Within HSE06, As2Te3 (C2/m) is found to have a calculated band gap of 0.55 eV. Experimentally, it has a band gap of 1.0 eV (298 K). Within r2SCAN, Al12CuAgIr2 (P3m1) (at p = 20 GPa) is found to have a calculated band gap of 0.00 eV. ScAlN2 (P4/mmm) (+1% uniaxial strain along [100]) was studied in PBEsol, where its calculated band gap equals 0.57 eV. Within r2SCAN, Pb6OTe5 (C2/m) is found to have a calculated band gap of 0.91 eV.